otherwise H-terminated Si(111), band of the Si-H stretch of SiH bonded to three Si (one mode per cell) at the reacting site after the step GeH4(g) → GeH3* + H* (at two neighbouring top atoms (bare Si and bare Si)), cell area 1.2 nm² by DFT-PBEsol (remark: the product may have lower forms) → harmonic wavenumber 2087 cm-1